With DFT (r2SCAN), we obtain for a (110) slab of D0c Pt3Al (Pt2Al2-terminated, with Pt beneath) a work function of 5.0 eV.

With DFT (r2SCAN), we obtain for the (001) surface of Sr3Cd8Ge4 [I4/mmm] (ending in half a plane of Cd over Sr) a work function of 3.5 eV.

Calculations on a (10-14) slab of YPtAs [P6_3/mmc] (PtAs-terminated, with PtAs and 4 Y beneath) with DFT (r2SCAN) yield a work function of 3.9 eV.

Calculations on a (001) slab of NaAuIn2 [Cmcm] (NaAu-terminated, with In beneath) with DFT (r2SCAN) yield a work function of 3.2 eV.

Calculations on the (111) surface of MgGa5O8 [F-43m] (ending in Ga over Mg) with DFT (r2SCAN) yield a work function of 2.8 eV.

With DFT (r2SCAN), we obtain for a (110) slab of metallic lead (Pb) [Fm-3m] (Pb-terminated, with Pb beneath) a work function of 3.8 eV. In the lab, Pb (Fm-3m) shows a work function of 4.04 eV.

With DFT (r2SCAN), we obtain for the (10-11) surface of ScAuSi [P-6m2] (ending in Au over Sc) a work function of 3.8 eV.

With r2SCAN+rVV10, we obtain for the (001) surface of YTe2 [P4/nmm] (ending in Te over Y) a work function of 5.0 eV.

Calculations on the (100) surface of PtAs2 [Pa-3] (ending in As over Pt) with DFT (r2SCAN) yield a work function of 5.1 eV.

With DFT (r2SCAN), we obtain for a (001) slab of AgAsSeS [Pm] (Ag-terminated, with S beneath) a work function of 4.0 eV.

Calculations on the (110) surface of Mo2MnB2 [P4/mbm] (ending in half a plane of B over Mo) with DFT (r2SCAN) yield a work function of 4.7 eV.

Calculations on a (100) slab of Pd5SnAs [P4/mmm] (Pd3As-terminated, with Pd2Sn beneath) with DFT (r2SCAN) yield a work function of 4.8 eV.

Calculations on the (131) surface of Sr3Ir2C [C2/c] (ending in Sr3Ir2C over Sr3Ir2C) with DFT (r2SCAN) yield a work function of 2.9 eV.

Calculations on the (100) surface of Co2ZrAl [Fm-3m] (ending in 2 Co over ZrAl) with DFT (r2SCAN) yield a work function of 4.3 eV.

Calculations on a (110) slab of Fe3PdN [Pm-3m] (terminated by half a layer of Fe, with FePdN beneath) with DFT (r2SCAN) yield a work function of 4.2 eV.

Calculations on a (10-10) slab of Ca2LaCu6 [P6/mmm] (CaCu2-terminated, with LaCu2 beneath) with DFT (r2SCAN) yield a work function of 3.3 eV.